First-principles data

r2SCAN meta-GGA run on Sc₃TiN₄ (scandium titanium nitride) (space group P2/c) finished: volumetric mass density = 4.559 g/cm^3, avg. NN distance r_NN = 2.179 angstrom, lattice parameter along the a axis = 5.432 angstrom, lattice parameter b = 6.266 angstrom, unit-cell parameter c = 5.421 angstrom, conventional-cell β = 109.5 deg